bare NiAl(110), surface Ni atom (bonded to 6 Al and 3 Ni, and to O of the adsorbate; 0.2 Å below the adsorbate-free surface's top heavy atom; one of 2 alike) beside intact adsorbed O3, coverage 1.08 per nm² by r2SCAN on r2SCAN+rVV10 geometries (remark: at best metastable, as a reacted form is lower) => Bader effective charge of nickel in the ground state -1.32 e, final-state Bader charge of Ni, including the core-hole charge -0.62 e